Calculated properties

When the reaction SiH3CH3(g) → SiH2CH3* + H* (dissociative adsorption) at the two atoms of one dimer (bare Si and bare Si) on clean Si(001)-(2×1) under −1.5% biaxial strain (2.29 nm² cell) is calculated with transition-state theory on rev-vdW-DF2//r²SCAN+rVV10 (remark: r2SCAN+rVV10 missed its lab check on barriers), the log10 of the reaction rate per free site in s⁻¹ from the gas at 1 Torr and 400 °C is 2.5, the log10 of the reaction rate per free site in s⁻¹ from the gas at 1 Torr and 600 °C is 2.4, the log10 of the reaction rate per free site in s⁻¹ from the gas at 1 Torr and 800 °C is 2.4, the log10 of the reaction rate per free site in s⁻¹ from the gas at 1 Torr and 1000 °C is 2.4, the log10 k (s⁻¹) for barrier crossing from the adsorbed state, 400 °C is 9.5 and the log10 k (s⁻¹) for barrier crossing from the adsorbed state, 600 °C is 10.1. When the etch step (*O)3SnF + HCl(g) → (*O)2SnClF···*OH (HCl adding across the Sn-O back bond; Sn in place of the reacting Si atom) on hydroxylated α-cristobalite SiO₂(101) (4.9 OH/nm², single silanols) (1.63 nm² cell) is calculated with transition-state theory on HSE06-D3(BJ)//r²SCAN+rVV10 with a CCSD(T) cluster correction (remark: r2SCAN+rVV10 missed its lab check on barriers), the log10 of the reaction rate per free site in s⁻¹ from the gas phase at 1 Torr and 25 °C is 3.0, the log10 of the reaction rate per free site in s⁻¹ from the gas phase at 1 Torr and 250 °C is 2.7, the log10 of the reaction rate per free site in s⁻¹ from the gas phase at 1 Torr and 600 °C is 2.7, the log₁₀ of the surface reaction rate constant k (s⁻¹) from the adsorbed state at 25 °C is 5.4, the log₁₀ of the surface reaction rate constant k (s⁻¹) from the adsorbed state at 250 °C is 8.3 and the log₁₀ of the surface reaction rate constant k (s⁻¹) from the adsorbed state at 600 °C is 9.8. When the reaction NH3(g) → NH2* + H* (dissociative adsorption) at neighbouring atoms of two dimers in one row (bare Ge and bare Ge) on clean Si(001)-2x1 (2.36 nm² cell) is calculated with transition-state theory on RPBE//r²SCAN+rVV10 (remark: r2SCAN+rVV10 missed its lab check on barriers; a state with two lone dangling bonds may have a lower, spin-polarized form), the log10 of the reaction rate per free site in s⁻¹ from the gas at 1 Torr and 400 °C is -1.9, the log10 of the reaction rate per free site in s⁻¹ from the gas at 1 Torr and 600 °C is -1.0, the log10 of the reaction rate per free site in s⁻¹ from the gas at 1 Torr and 800 °C is -0.3 and the log10 of the reaction rate per free site in s⁻¹ from the gas at 1 Torr and 1000 °C is 0.1.